Computed values

1. LaYPt2Si2 (P-3m1): r2SCAN Bader volume averaged over La sites 21.7 Å3, Bader volume averaged over Y sites 14.9 Å3, Bader volume averaged over Pt sites 27.9 Å3, Bader volume averaged over Si sites 17.4 Å3
2. HfZrGa2 (I41md): r2SCAN Bader volume averaged over Hf sites 16.7 Å3, Bader volume averaged over Zr sites 16.0 Å3, Bader volume averaged over Ga sites 21.3 Å3
3. Rb2ZnCl2F2 (I4/mmm): r2SCAN Bader volume averaged over Rb sites 24.2 Å3, Bader volume averaged over Zn sites 10.0 Å3, Bader volume averaged over Cl sites 31.9 Å3, Bader volume averaged over F sites 14.2 Å3
4. K2Al2Sb3 (P21/c): r²SCAN+rVV10 Bader volume averaged over K sites 23.5 Å3, Bader volume averaged over Al sites 10.9 Å3, Bader volume averaged over Sb sites 50.6 Å3